Computed values

HSE run on cubic boron arsenide (F-43m, No. 216), -1.5% uniaxial deformation along [001] finished: calculated energy band gap = 1.52 eV [expt.: unstrained BAs (zincblende, F-43m): band gap 1.82 eV]
HSE run on CaLuS2 (P4/mmm), on the lattice of CaLaS2 finished: calculated energy band gap = 0.00 eV
MS-B86bl run on Sr2Pd3In (R-3m, No. 166) finished: calculated energy band gap = 0.00 eV
DFT-LDA run on LaYSbO2 (I4mm, No. 107) finished: calculated energy band gap = 0.00 eV
HSE run on Ga4P3Sb (P3m1, No. 156) finished: calculated energy band gap = 0.32 eV
r²SCAN run on MoPtNi2 (I-4m2, No. 119) finished: calculated energy band gap = 0.00 eV
HSE run on palladium diantimonide (PdSb2) (Fm-3m, No. 225) finished: calculated energy band gap = 0.00 eV [expt.: PdSb2 (Pa-3): band gap 0 eV (a metal, no gap)]
WC run on Ru2IrAg (Pmmm, No. 47) finished: calculated energy band gap = 0.00 eV
r²SCAN run on Fe9ZnCd2 (Cmmm, No. 65) finished: calculated energy band gap = 0.00 eV
HSE run on Mg2HfZr3In6 (I4mm, No. 107), at a pressure of 3 GPa finished: calculated energy band gap = 0.00 eV
HSE run on Y2RuSi (Amm2) finished: calculated energy band gap = 0.00 eV
GGA-PBEsol run on L12 ZrPt3, (001) in-plane biaxial strain of +1.5%, no out-of-plane cell relaxation finished: calculated energy band gap = 0.00 eV
WC run on CaMgSe2 (P4/mmm) finished: calculated energy band gap = 1.32 eV
HSE run on Li3Cl2At (Imm2) finished: calculated energy band gap = 4.17 eV
MS2 run on ScSeH (P-6m2, No. 187) finished: calculated energy band gap = 1.18 eV
evGW@r2SCAN run on CsRbSn2F6 (Amm2, No. 38) finished: calculated energy band gap = 5.23 eV